Computed values

Cu3 Mo1 (Pm3̄m); HSE06 (remark: not the ground state); net magnetic moment: 0.75 μB/atom
NiAl2S4 (C2/m); r2SCAN+rVV10; net magnetic moment: 0.00 μB/atom